w-ZnO, (0001) thin film under -3% biaxial strain by r²SCAN+rVV10 (remark: not checked against measurements) => thickness-mode electromechanical coupling coefficient kt² 4.2 %
the reaction CH3CHO* → CH3CO* + H* on Al/Co-terminated CoAl(110) by harmonic transition-state theory on RPBE//rev-vdW-DF2 => log₁₀(k_−1/s⁻¹), reverse step, per site with θ = 1 for each reacting adsorbate, T = 300 °C 6.7, log10 of the reactive sticking coefficient at 300 °C -0.9
amorphous oxide with a metal composition of In:Ga:Zn = 1:3:2, Zn atom (bonded to 4 O; 3.77 Å from the defect) at an O vacancy holding one H (charge -1; as H on metal; the missing O was bonded to 2 In and 1 Ga; nearest metals Ga at 1.8 Å, In at 1.8 Å, In at 2.0 Å, Ga at 3.2 Å and Ga at 3.2 Å) by LAK on r²SCAN geometries (remark: such values missed their lab check; a learned potential made the glass; it may ionize in a larger cell; metals trap two of the electrons, and in HSE06 such forms are almost never as stable as charge +1) => C_Q (e²qQ/h) of ⁶⁷Zn 21.5 MHz
the gas-phase ion-pair formation e⁻ + WS2 → WS⁺ + S⁻ + e⁻ by r²SCAN-D4//ωB97X-D3(BJ) (remark: not checked against measurements; a ground state's spin is unsure) => thermochemical onset at 0 K 10.78 eV
gas-phase reaction P(nPr)Cl2 → PCl2 + nPr by PBE0-D3(BJ) => bond dissociation enthalpy at 298 K 276.6 kJ/mol, ΔS of reaction at T = 298 K and p = 1 bar 189 J/(mol K)
amorphous HfO2 with 6.7 OH per nm², reaction HfCl4 → HfCl3* + Cl* at a full inhibitor layer of (dimethylamino)trimethylsilane (bound by SiMe3(NMe2) + H* → SiC3H9* + C2H7N; 2.5 per nm²), less one molecule per cell,, 1.19 nm² cell, gas at 10 Pa by transition-state theory on ωB97M-V//r²SCAN+rVV10 (remark: not checked against measurements; an unconfirmed saddle; in the adsorbed product the ligand only bridges to the surface; one patch of a glass that a learned potential made; with estimated vibrations) => log10 of the back-reaction rate constant in s⁻¹ at 250 °C 4.9
first transition state in the aqueous cleavage of the Si-O bond of Si(NH2)(OH)2-OSiH3 (a cluster model of silicon oxynitride) by F⁻, 3 further explicit waters, etchant at 1 mol/L, associative path; at this point: Si-F forms by B3LYP-D4/C-PCM => d(Si–O) for the bond to the leaving group 1.667 angstrom, absolute value of the imaginary frequency 140 cm⁻¹, length of the partially formed Si-F bond 2.286 angstrom, angle between the forming bond and the leaving-group bond 178 deg
amorphous InGaZnO4 of low density (5.53 g/cm³), O atom (bonded to 2 Ga and 1 Zn; 3.17 Å from the defect) at an O vacancy (charge +2; the missing O was bonded to 1 In, 1 Ga and 2 Zn; nearest metals Ga at 2.4 Å, In at 2.5 Å, Zn at 2.5 Å, Zn at 2.8 Å and Ga at 3.2 Å) by LAK on r²SCAN geometries (remark: such values missed their lab check; a learned potential made the glass) => ¹⁷O quadrupole coupling constant (C_Q) 4.76 MHz
methyl-terminated amorphous SiO<sub>2</sub> with residual OH (2.8 Si-CH<sub>3</sub> and 1.4 OH per nm²), a model of SiOCH, reaction benzaldehyde → C7H6O(CH3)* (in which the surface's Si-C bond parts, with what it took from the surface in brackets), 1.45 nm² surface unit cell by r²SCAN+rVV10 (remark: this method missed its lab check on barriers; a lower, reacted state exists; one patch of a glass that a learned potential made; the slab may have a lower form) => activation energy from the adsorbed state 2.91 eV
first activated complex formed when an aqueous HF<sub>2</sub>⁻ ion breaks the silicon–oxygen bond of the SiO<sub>2</sub> model compound Si(OSiH<sub>3</sub>)<sub>2</sub>(OH)-OSiH<sub>3</sub>, 3 further explicit waters, etchant at 1 mol/L, associative path; at this point: Si-F forms and 2 H transfers by B3LYP-D4/C-PCM => d(Si–O) for the bond to the leaving group 1.666 angstrom, absolute value of the imaginary frequency 117 cm⁻¹, length of the partially formed Si-F bond 2.271 angstrom, angle between the forming bond and the leaving-group bond 178 deg
S impurity in the Σ27 (115)/[1-10] symmetrical tilt grain boundary of fcc Cu, Γ = 1/1.00 atoms/nm² by RPBE (remark: the same calculation in r2SCAN missed its lab check) => segregation energy at the most stable site, relative to a substitutional site in bulk Cu (negative = favorable segregation) -0.27 eV
Al(C2H5)2Cp adsorbed on Al-terminated Al3Ti(110) by r²SCAN+rVV10//rev-vdW-DF2 (remark: the same calculation in rev-vdW-DF2 missed its lab check) => formation energy (against Al(C2H5)2Cp(g)) -1.12 eV, ΔE<sub>f</sub> (vs. Al(s), CH<sub>4</sub>(g), H<sub>2</sub>(g)) 8.54 eV
Si(100)-(2×1), with one H on each dimer atom, etch step Cl2(g) → Cl (on a further Si and a further Si) + Cl (on a further Si), with the surface's Si-Si parted (the first reaction of Cl2 near the Si-Si back bond of (*Si)SiCl3; once the site has reacted with 2 HCl), 1.18 nm² cell by HSE06-D3(BJ)//r²SCAN+rVV10 (remark: r2SCAN+rVV10 missed its lab check on barriers; a lower path may exist; another bond may react more easily) => activation barrier relative to the adsorbed state 0.60 eV, apparent activation barrier relative to the separated reactants 0.32 eV, energy barrier for the back reaction 0.98 eV, maximum energy climb along the reaction path, from any state to a later one 0.60 eV
amorphous oxide with a metal composition of In:Ga:Zn = 1:4:1, Ga atom (neighbours O at 1.88, 1.95, 1.96 and 2.21 Å; H at 1.53 Å; nearest metal Ga at 3.05 Å; 1.53 Å from the defect) at an O vacancy holding two H (charge 0; as two H on metals; the missing O was bonded to 1 In and 2 Ga; nearest metals Ga at 2.1 Å, Ga at 2.4 Å, In at 2.5 Å, Ga at 2.9 Å and Ga at 3.3 Å) by HSE06 ΔSCF on r²SCAN geometries (remark: not checked against measurements; a learned potential made the glass) => Ga 2p chemical shift in binding energy, referenced to the average of all Ga sites in the defect-free film -0.57 eV
gas-phase reaction Zr(N(CH3)2)4 + cyclo[NHSiH2NHSiH2] → Zr(NHSiH2NHSiH2N(CH3)2)(N(CH3)2)3, second reactant: a molecular model of a silazane ring of two Si; surface modeled: silicon nitride by ωB97X-D3(BJ) (remark: a structure keeps a stray imaginary mode) => second reactant's reacting Si–N bond length 1.73 angstrom, Mayer bond index for the Si-N bond that reacts in the second reactant 1.05, Hirshfeld charge q(Si) at the reaction centre of the second reactant 0.42 e
Cl-covered Ge(110), reaction H(g) + Cl* → HCl(g) (abstraction by a radical) at a surface Ge atom, 1.36 nm² cell by HSE06-D3(BJ)//r²SCAN+rVV10 (remark: not checked against measurements; includes the strain of a crowded layer) => adsorption energy before reaction (negative if bound) 0.00 eV, reaction energy from separated reactants to separated products -1.29 eV, pre-desorption reaction energy, from separated reactants to adsorbed products -1.60 eV, energy required to desorb the gaseous product 0.32 eV